PBEsol gives cleavage fracture on a (0001) plane decorated with Pt_Co substitutional defects in Co [P6_3/mmc] (Pt coverage 4.78 atoms nm⁻² or 1 per 4 primitive 1×1 cells, no net cell charge, cleavage through a 1.98 Å interlayer gap) a largest local moment μ_max for a cleavage gap opened by 0.25 Å without relaxation of 1.75 Bohr magnetons, a largest local moment μ_max for a cleavage gap opened by 0.45 Å without relaxation of 1.76 Bohr magnetons, a largest local moment μ_max for a cleavage gap opened by 0.52 Å without relaxation of 1.77 Bohr magnetons, a largest local moment μ_max for a cleavage gap opened by 0.65 Å without relaxation of 1.77 Bohr magnetons, a largest local moment μ_max for a cleavage gap opened by 0.9 Å without relaxation of 1.78 Bohr magnetons and a largest local moment μ_max for a cleavage gap opened by 1.4 Å without relaxation of 1.78 Bohr magnetons.

r²SCAN + T-matrix gives an interstitial Mg atom in zinc-blende AlP (charge state +2) (remark: not checked against measurements; the defect's scattering is probably a little low; a charged defect's resonance can depend on the cell's size) a lowest phonon resonance frequency (sharp or broad resonance) in the scattering phase shifts of 6.4 THz.

LAK on r²SCAN geometries gives F-43m GaP containing 7.7×10²⁰ cm⁻³ of Mg_Ga defects (3.12% of Ga sites) (neutral dopants on a regular lattice, r2SCAN cell of the dopant-free crystal, SOC off) (remark: not checked against measurements) a CBM-referenced L-valley energy of the dopant-free host of 0.230 eV, a conduction valley shift (EL − Ec)_doped − (EL − Ec)_undoped of -0.007 eV, a conduction valley offset ΔEΓ from the band edge (undoped host) of 0.665 eV and a shift of the Γ-point conduction band valley relative to EC after doping of 0.042 eV.

r²SCAN on PBEsol geometries predicts that randomly placed W atoms on Al sites in RuAl [Pm-3m] (6.1 per 100 lattice sites, or 12% of the Al sites) has a g(EF), electronic density of states per atom at the Fermi level of 0.61 states/(eV atom).

r2SCAN predicts that Ag on Zn's site next to interstitial H in zinc-blende ZnS [F-43m] (charge 0) has a net Bader charge of one sulfur atom located 2.4 Å from the centre of the defect of -0.52 e, an avg. Bader charge (3 S sites, 2.7 Å from defect center) of -0.90 e, an avg. Bader charge (3 Zn sites, 3.7 Å from defect center) of 0.94 e, a net Bader charge of one zinc atom located 3.9 Å from the centre of the defect of 0.94 e, an avg. Bader charge (3 Zn sites, 4.1 Å from defect center) of 0.94 e and an avg. Bader charge (3 S sites, 4.7 Å from defect center) of -0.94 e.

TASK gives interstitial O near the interface of HfO2/SiO2 on Si(110) (0.4 Å into the Si from interface 1, the upper (110) face of Si against SiO2, bonded to 2 Si at charge 0) (remark: one site in one model; shallow levels aren't counted) an equilibrium charge state for any Fermi level position in the Si gap of 0.00 e.

r2SCAN gives Ag segregant at the N-terminated Mo(110)/TiN(111) coincidence interface (areal solute density 1/0.98 nm⁻², commensurate 14:13 surface cells, θ = 0.8°, ε(TiN) = 0.2%, -2.7%) (remark: this method missed its lab check; an idealized interface, with no sites tried inside the TiN; the fracture surfaces are metastable) an effect of solute on work of separation, per solute atom, Rice-Wang (positive = cohesion-enhancing, negative = embrittling), TiN-side fracture surface carrying the solute of -1.23 eV and a ΔW_sep (solute on the TiN fracture surface) of -0.20 J m⁻².

HSE06-D3//r²SCAN+rVV10 gives acetylacetone (enol) adsorbed on bare 4H-SiC(11-20) (coverage 0.93 per nm², reacted: split into C5H7O2 (on C and Si) and H (on C), 1 O-H bond opened and 1 C-C bond formed) (remark: the same calculation in r2SCAN+rVV10 missed its lab check; other products may be lower) an energy of reactive adsorption from the gas phase, negative for exothermic adsorption of -5.47 eV.

LDA predicts that a bilayer of WSSe (S-W-Se from the bottom) on WSSe (Se-W-S from the bottom) sliding from AbA BcB to AbA CaC stacking (under a vertical pressure of 8 GPa, sites lettered from the bottom, anions in capitals) (remark: not checked against measurements) has an EDW (shear wall, FK model) of 2.053 eV/nm, a tensile DW energy (FK model) of 3.222 eV/nm and a domain wall (DW) width (tensile type, Frenkel-Kontorova estimate) of 3.17 nm.

r²SCAN with semicore states gives an O atom (bonded to 4 In at 2.09 to 2.15 Å) in amorphous mixed oxide of indium, gallium and zinc in the atomic proportions 4:1:1 (defect-free, melt-quenched sample 7) (remark: such values missed their lab check; a learned potential made the glass) a C_Q(¹⁷O) of 1.65 MHz.

r²SCAN-D4//ωB97X-D3(BJ) gives the gas-phase dissociative electron attachment e⁻ + VEt4 → VEt3⁻ (rearranged) + C2H5 (remark: not checked against measurements) a thermodynamic threshold energy at 0 K of 1.29 eV.

PBEsol gives CoAl [Pm-3m] (in shear on (123) along [-1-11], other stresses relaxed) (remark: the same calculation in r2SCAN missed its lab check) a theoretical shear strength at the first true-stress peak of 12.6 GPa.

PBE0-D4//rev-vdW-DF2 predicts that gaseous HgI2 in the saturated vapor over solid HgI2 (8-formula-unit primitive cell of the layered I41/amd crystal) (remark: the same calculation in rev-vdW-DF2 missed its lab check on differences between like compounds; melting and decomposition are ignored) has a mol. frac. at temp. where VP is 1 Torr of 1.

r2SCAN predicts that the complex formed by a substitutional Cd impurity at the In site and a P-on-In antisite defect in zinc-blende InP (charge state +1) (remark: such values missed their lab check, which had only other elements; one k-point can split like atoms by about 0.3 eV) has a P 2p binding energy shift relative to defect-free bulk in the initial-state approximation (single atom 1.3 Å from the defect centre) of 0.87 eV, a P 2p binding energy shift relative to defect-free bulk in the initial-state approximation (single atom 2.1 Å from the defect centre) of 3.34 eV, a P 2p binding-energy shift from the defect-free crystal in the initial-state approximation (average of 2 atoms 3.0 Å from the defect center) of 1.10 eV, a P 2p binding-energy shift from the defect-free crystal in the initial-state approximation (average of 2 atoms 3.3 Å from the defect center) of -0.11 eV, an In 3d binding-energy shift from the defect-free crystal in the initial-state approximation (average of 2 atoms 3.5 Å from the defect center) of 0.34 eV and an In 3d binding-energy shift from the defect-free crystal in the initial-state approximation (average of 2 atoms 3.6 Å from the defect center) of 0.41 eV.

r2SCAN gives In migration by the interstitial mechanism in VN [P-6m2] a Bader charge on In at the saddle point of 1.13 e, an In magnetic moment at the saddle point of 0 Bohr magnetons, a relaxation volume at the saddle point of 28.5 Å^3, a minimum In-N distance at the transition state of 1.94 Å and a minimum In-V distance at the transition state of 2.23 Å.

G0W0@ωB97X-D3(BJ)//ωB97X-D3(BJ) predicts that gaseous Hdmamp (name: 1-dimethylamino-2-methyl-2-propanol) has a binding energy of occupied level 7, counted from the highest, with levels of like energy grouped of 13.9 eV, a binding energy of occupied level 8, counted from the highest, with levels of like energy grouped of 14.2 eV, a binding energy of occupied level 9, counted from the highest, with levels of like energy grouped of 14.9 eV, a binding energy of occupied level 10, counted from the highest, with levels of like energy grouped of 15.6 eV, a binding energy of occupied level 11, counted from the highest, with levels of like energy grouped of 16.3 eV and a binding energy of occupied level 12, counted from the highest, with levels of like energy grouped of 16.9 eV.

PBEsol gives intergranular zinc diffusion along the Σ3(111)[1-10] symmetrical tilt boundary in fcc rhodium (remark: the same calculation in r2SCAN missed its lab check) an energy difference between substitutional Zn and the most stable state of Zn there of 0.00 eV and an excess energy of the Zn_Rh–V_Rh defect complex over the most favorable Zn state there of 1.80 eV.

r2SCAN predicts that the complex formed by a substitutional In impurity at the Hf site and an interstitial H atom in monoclinic HfO2 (N↑ − N↓ equivalent to 1 μB at q = -1 and 0 μB at q = -2, higher-lying local minimum at q = -2) (remark: one charge is never the lowest (negative U); the pair isn't bound at some charges; one charge would lose its carrier to a band; the host also self-traps holes; such values missed their lab check) has an emission linewidth at 0 K for hole capture by the -2 charge state of 0.44 eV.

PW6B95-D3(BJ)//ωB97X-D3(BJ) gives the homogeneous gas-phase protolytic reaction between WO2ClF and HF producing WO2F2 and HCl (remark: the same calculation in ωB97M-V missed its lab check on activation energies) an enthalpy of activation at 298 K (singlet pathway, from separated reactants) of 32.2 kJ mol⁻¹.

PBEsol ΔSCF on r²SCAN+rVV10 geometries predicts that a Cl atom (bonded to Mo; one of 2 alike) of intact adsorbed MoOCl4 on pristine (101) facet of anatase TiO2 (adsorbate coverage of 0.86 per nm²) (remark: its lab check passed, but had no case like this; partly dissociated, with a bond stretched by over 18%; at best metastable, as a reacted form is lower; less sure, as electrons probably drifted into a level that the hole pulls down) has a BE(Cl 2p3/2) relative to E_vac of the surface prior to adsorption (single-line experimental calibration) of 203.96 eV.

PBEsol ΔSCF on HSE06 geometries predicts that an O atom (bonded to 1 Si at 1.64 Å and 2 Hf at 2.30 to 2.31 Å; 3.3 Å from the defect's centre; 0.9 Å into the amorphous HfO2 from the interface) at interstitial H (charge +1; 0.9 Å into the amorphous SiO2 from the interface) in a stack of a-HfO2/a-SiO2 stack (remark: atoms' shifts narrowly missed their lab check; one small model of the interface) has an O 1s binding energy shift with respect to the same atom without the defect of 0.22 eV, an initial-state term of ΔEB(O 1s) relative to the same atom in the defect-free model of 0.22 eV and an O 1s chemical shift due to final-state effects, relative to the same atom in the defect-free system of 0.00 eV.

r²SCAN on r²SCAN+rVV10 geometries predicts that adsorbed atomic H on Pt(111) (clean surface) (adsorbate coverage of 0.94 per nm²) has a surface work function in the presence of the adsorbate of 5.76 eV.

HSE06 on r²SCAN geometries predicts that the recoil ejection of SiF(OH) from the surface of rearranged form of amorphous SiO2 with free OH, then modified (added HF: 0.7 per nm²) (kick along the outward normal to the group SiF(OH) as a whole, which has 2 Si-O bonds to the surface and whose Si lies 1.39 Å below the highest atom, 1.45 nm² cell at 0 K) (remark: not checked against measurements; a learned potential made the glass) has a rigid separation energy of neutral SiF(OH) from the surface (no atoms relaxed) of 10.80 eV.

r²SCAN+rVV10 predicts that the reaction SiH3CH3(g) → SiH2CH3* + H* (dissociative adsorption; SiH2CH3 goes to the Ge atom and H to the Sn atom) at the two atoms of one dimer (bare Ge and bare Sn) on otherwise H-covered Ge(001) with a (2×1) reconstruction (periodic surface cell, 2.56 nm²) has a ZPE contribution to the surface reaction barrier Ea, referenced to the adsorbed reactant of -0.06 eV, a difference in zero-point energy between the transition state and the separated reactants of -0.04 eV, a ZPE correction to the adsorption energy of the unreacted adsorbed state of 0.02 eV and a ZPE contribution to the overall reaction energy, from the separated reactants to the product of 0.00 eV.